Simulation summary

Q: What does r2SCAN give for hexagonal Hf₄CN₃(101̄2) surface (space group P6₃mc)?
A: The surface energy γ is 2.33 J/m².

Q: What does r2SCAN give for hexagonal BePo(101̄0) surface (space group P6₃mc)?
A: The surface energy γ is 0.31 J/m².